Computed values

Compound	Space group	System	Method	Remark	Result
Ca₂LiGe₃	Pnnm	-	r2SCAN	-	single-crystal elastic constant C11 107 GPa; single-crystal elastic constant C12 25.3 GPa; single-crystal elastic constant C13 24.7 GPa; single-crystal elastic constant C22 100 GPa; single-crystal elastic constant C23 15.5 GPa; single-crystal elastic constant C33 98.3 GPa
CaCu₃O₁₃P₃	P2₁/m	-	r2SCAN	-	formation energy -1.8 eV per atom
BaSrIrGe	R3m	-	r2SCAN+rVV10	-	reflectance at 450 nm 46 %; reflectance at 550 nm 44 %; reflectance at 633 nm 42 %; reflectance at 650 nm 42 %
ZnCu₂PdSc₄	R3̄m	-	r2SCAN	-	modulus of the copper nuclear quadrupole coupling e²Qq/h 1.34 MHz; highest pure quadrupole resonance frequency of copper 0.668 MHz; Vzz at the Zn nucleus -0.84 ×10²¹ V/m²; quadrupole asymmetry parameter for zinc 0.00; modulus of the zinc nuclear quadrupole coupling e²Qq/h 2.48 MHz; highest pure quadrupole resonance frequency of zinc 0.743 MHz
Cu₄Nb₅Si₄	I4/m	-	r2SCAN	metallic, and in good metals electrons carry most of the heat	κe (Wiedemann–Franz, 300 K) 21 W/(m K); B/G ratio 1.79; speed of sound (longitudinal) 6.75 km/s; transverse elastic wave velocity vt 3.82 km/s; average speed of sound 4.25 km/s; Debye temperature (ΘD) 521 K; κL,min 1.4 W/(m K)
Na₂Ba₆Nb₂O₁₇P₂	P3̄m1	-	r2SCAN	-	pressure derivative of the band gap 17.0 meV/GPa; calculated volumetric deformation potential of the energy gap -1.52 eV; calculated rate of change of the minimum vertical gap with the natural logarithm of volume -1.52 eV; hydrostatic bulk modulus 89.1 GPa
CsCoCl₃·2H₂O	Pcca	-	r2SCAN+U	-	modulus of the cobalt nuclear quadrupole coupling e²Qq/h 85.7 MHz; highest pure quadrupole resonance frequency of cobalt 16.9 MHz; Vzz at the O nucleus -13.5 ×10²¹ V/m²; quadrupole asymmetry parameter for oxygen 0.73; modulus of the oxygen nuclear quadrupole coupling e²Qq/h 8.38 MHz; highest pure quadrupole resonance frequency of oxygen 2.32 MHz
IrW₃B₃	Cmcm	Ir-193 Moessbauer spectrometry	r2SCAN	-	δIS (Ir, rel. to Ir metal) 0.44 mm/s